DFT results

rev-vdW-DF2//r²SCAN+rVV10 predicts that the reaction F(g) → F(surface) on bare Nb(110) following fluorine adsorption, 3.3 × 10¹⁴ cm⁻² F added (0.92 nm² surface cell) (remark: r2SCAN+rVV10 missed its lab check) has an average reaction energy from zero to this coverage of -5.95 eV.
rev-vdW-DF2//r²SCAN+rVV10 predicts that the reaction Br(g) → Br(surface) on initially bare 4H-SiC(11-20), after adsorbing 3.7 Br per nm² (1.07 nm² cell) (remark: r2SCAN+rVV10 missed its lab check on metals) has an average reaction energy from zero to this coverage of -2.97 eV.
RPBE//r²SCAN+rVV10 predicts that the reaction H(surface) + HF(g) → F(surface) + H2(g) on Ge(111), with one H on each top Ge atom, after replacing 0.8 H per nm² by F (1.25 nm² cell) (remark: r2SCAN+rVV10 missed its lab check on metals) has an average reaction energy from zero to this coverage of -0.34 eV.
r²SCAN+rVV10 gives the reaction HF(g) → F(surface) + 1/2 H2(g) on initially bare Si(111), with adatoms and rest atoms (2×2), after adsorbing 11.7 F per nm² (1.53 nm² cell) (remark: this method missed its lab check on metals; a rebuilt layer, which a real surface needn't reach) an average reaction energy from zero to this coverage of -1.88 eV.
r²SCAN+rVV10 predicts that the reaction H(g) → H(surface) on rearranged form of bare β-Si3N4(0001), after adsorbing 18.7 H per nm² (1.50 nm² cell) (remark: not checked against measurements; a rebuilt layer, which a real surface needn't reach; its edge-sharing tetrahedra may be unusually reactive) has an average reaction energy from zero to this coverage of -3.08 eV.
r²SCAN+rVV10 gives the reaction N(surface) + 3 HF(g) → 3 F(surface) + NH3(g) on initially bare GaN(10-10), after replacing 6.1 N per nm² by 3 F each (0.99 nm² cell) (remark: not checked against measurements; a rebuilt layer, which a real surface needn't reach) an average reaction energy from zero to this coverage of -3.37 eV and an incremental reaction energy, averaged from 4.1 per nm² up to this coverage of -2.78 eV.